At the PBE+D4 level, MgCdZn2O4 in Cm (-2% biaxial strain in the (001) plane) shows a hole effective mass (harmonic mean over directions) of 0.514 m_e. According to PW91, Mg2Cd2Te3Se in C2 has a hole effective mass (harmonic mean over directions) of 0.304 m_e. According to PBE+D3(BJ), Al₆N₅P in P6̄m2, No. 187 has a hole effective mass (harmonic mean over directions) of 1.609 m_e. At the DFT (PBE) level, HfO₆SnZn₂ in R3, No. 146 (uniaxial strain ∥ [0001]: -1.5%, transverse dimensions constant) shows a hole effective mass (harmonic mean over directions) of 3.539 m_e, an E(ε) − E(0) of 2.166 meV per atom and a longitudinal stress in uniaxial tension (+) or compression (−) of -3.543 GPa. According to DFT (PBEsol), O₉Pb₃Ti₂Zr in Pmm2, No. 25 (under biaxial strain of +2% in the (001) plane, other dimensions fixed) (remark: doubtful) has a hole effective mass (harmonic mean over directions) of 0.559 m_e. According to PW91, α-N₄Si₃ (uniaxial [0001] strain of -0.5%) has a hole effective mass (harmonic mean over directions) of 1.374 m_e. According to LDA (VWN), ZnSnO2 in I4mm has a hole effective mass (harmonic mean over directions) of 0.495 m_e. According to revPBE+D3(BJ), HgSeTe₂Zn₂ in I4̄m2, No. 119 (remark: doubtful: the gap is so narrow that the bands may be inverted) has a hole effective mass (harmonic mean over directions) of 0.080 m_e. At the mBJ level, As₂In₄PSb in Pmm2, No. 25 shows a hole effective mass (harmonic mean over directions) of 0.114 m_e. At the DFT (PBE) level, a two-dimensional (2D) nanosheet of MoSe₄W (+1% in-plane biaxial strain) shows a hole effective mass (harmonic mean over directions) of 0.518 m_e. According to AM05+U, O₆Pb₂TiZr in Pmm2, No. 25 (remark: doubtful) has a hole effective mass (harmonic mean over directions) of 0.544 m_e. At the DFT (PBEsol) level, Al₂InN₄Sc in P2/m, No. 10 (remark: doubtful) shows a hole effective mass (harmonic mean over directions) of 0.540 m_e. According to DFT (PBE), Hg₂Pb₂S₃Se in P3m1, No. 156 (at 1.5 GPa) has a hole effective mass (harmonic mean over directions) of 0.245 m_e. At the DFT (PBEsol) level, Al₂As₅B₂Ga in Imm2, No. 44 (uniaxial [100] strain of -1%) (remark: doubtful: the gap is so narrow that the bands may be inverted) shows a hole effective mass (harmonic mean over directions) of 0.234 m_e. According to DFT (r2SCAN), Al₃GaIn₂N₆ in P31m, No. 157 (uniaxial [0001] strain of +2.4%) has a hole effective mass (harmonic mean over directions) of 0.483 m_e. At the DFT (PBEsol) level, GeN₃O₂Y₃ in Fmm2, No. 42 (under biaxial strain of +0.75% in the (001) plane) shows a hole effective mass (harmonic mean over directions) of 0.955 m_e, an E(ε) − E(0) of 1.290 meV per atom and a mean in-plane normal stress in the tension-positive convention of 2.401 GPa. According to rev-vdW-DF2, AgF₄Sc in R3̄m, No. 166 (keeping the NaScF₄ lattice) has a hole effective mass (harmonic mean over directions) of 2.948 m_e. According to DFT (PBEsol), CdTe₄Zn₃ in P3m1, No. 156 (under biaxial strain of -1.2% in the (0001) plane) has a hole effective mass (harmonic mean over directions) of 0.234 m_e, an E(ε) − E(0) of 2.777 meV per atom and a mean in-plane normal stress in the tension-positive convention of -1.170 GPa. At the revPBE level, cubic perovskite BaO₃Zr (uniaxial [111] strain of -2.4%) shows a hole effective mass (harmonic mean over directions) of 1.281 m_e, an E(ε) − E(0) of 6.095 meV per atom and a longitudinal stress in uniaxial tension (+) or compression (−) of -5.421 GPa. According to rVV10, MgSc2O4 in Fd-3m has a hole effective mass (harmonic mean over directions) of 1.134 m_e. According to DFT (PBEsol), GeN₂OSi in Cm, No. 8 (under biaxial strain of -1.5% in the (001) plane) (remark: doubtful) has a hole effective mass (harmonic mean over directions) of 3.617 m_e. When unstrained CSi (phase not stated) is measured, the hole mass is 1 m_e. At the GFN1-xTB (tight binding) level, 8H-CSi (uniaxial [11̄00] strain of -0.8%) shows a hole effective mass (harmonic mean over directions) of 0.945 m_e. At the DFT (PBE) level, Ga₂InO₆Sc in P3̄m1, No. 164 shows a hole effective mass (harmonic mean over directions) of 2.207 m_e, a Hill-averaged shear modulus GH of 76.80 GPa, an E_Hill of 200.7 GPa, a C11 of 267.6 GPa and a C12 of 134.2 GPa. At the DFT (PBEsol) level, Ge₃N₈Zr₃ in R3, No. 146 (under biaxial strain of -2% in the (0001) plane) (remark: doubtful) shows a hole effective mass (harmonic mean over directions) of 1.639 m_e.